First-principles data

| Compound | Space group | Case | experimental value | Method | Remark | Result |
|---|---|---|---|---|---|---|
| TiRuAs$_{2}$O$_{8}$ | Amm2, orthorhombic | - | - | PBEsol+DMFT | - | largest lasting moment of a d shell in the paramagnet 0.377 μB; largest instantaneous moment of a d shell 1.713 μB; mass enhancement of the quasiparticles 1.205 |
| ZnPo | F-43m, cubic | - | - | HSE | - | calculated smallest direct gap 0.414 eV; shear modulus (Hill average) 19.28 GPa; Young's modulus (Hill average) 49.92 GPa; elastic constant C11 57.43 GPa; elastic constant C12 32.11 GPa; elastic constant C44 25.55 GPa |
| FeSi | Pm-3m, cubic | - | FeSi (FeSi type, P213): formation enthalpy = -19.2 kcal/mol | revTPSS | - | energy of formation -0.65 eV per atom |
| KLiAuAs | R3m | on the lattice of KLiTlAs | - | GGA-PBEsol | - | density of states within about 0.2 eV of the Fermi level 0.163 states/eV per atom; mean Fermi velocity 5.045 10⁵ m/s |
| SiCl$_{4}$ | I-43m, cubic | under an applied pressure of 1 GPa | - | HSE06+D3 | - | calculated band gap 7.20 eV |
| CdCN2 | R-3m | -2.4% biaxial strain in the (0001) plane | - | vdW-DF-cx | - | energy relative to the unstrained cell 6.466 meV/atom; mean in-plane stress, positive in tension -3.327 GPa |
| WMo$_{2}$CrC$_{4}$ | Amm2, orthorhombic | - | - | HSE | - | calculated band gap 0.00 eV |
| CsMnOSe | P4/nmm | - | - | PBEsol+U+SOC | not the ground state | net moment 1.00 μB per atom |
| LuAgO$_{2}$ | P6$_{3}$/mmc, hexagonal | - | - | GGA-PBEsol | - | calculated smallest direct gap 2.357 eV |
| CoIrPt$_{2}$Cu$_{2}$ | C2/m, monoclinic | - | - | MACE-MPA-0 (machine-learned potential) | - | volume 13.7 Å³ per atom |
| MgCd$_{2}$HgS$_{4}$ | P3m1, trigonal | - | - | GGA-PBEsol | - | volume 24.4 Å³ per atom |
| Mg$_{2}$Hg$_{2}$ZnS$_{5}$ | R3m, rhombohedral | - | - | GGA-PBEsol | - | mean electron mass 0.10 electron masses |
| Si2CN4 | Aea2 | -0.5% uniaxial strain along [010] | - | r²SCAN | - | volume 13.2 Å³ per atom |
| NiAs-type ScTe | - | -2.4% uniaxial deformation along [11-20] | - | MS2 | - | volume 25.0 Å³ per atom |
| M'-LuTaO$_{4}$ | P2/c, monoclinic | +1.5% (010) biaxial strain, out-of-plane dimension fixed | - | r²SCAN | - | hole mass (harmonic mean over directions) 1.416 m_e; median energy of the optical transitions 9.107 eV; energy relative to the unstrained cell 6.719 meV/atom; mean in-plane stress, positive in tension 6.577 GPa |
| Nb$_{3}$Co$_{2}$PtSi$_{3}$ | P3m1, trigonal | - | - | LAK | - | density of states within about 0.2 eV of the Fermi level 0.291 states/eV per atom; spin polarisation near the Fermi level 90.98 %; largest spin moment on one atom 1.263 μB |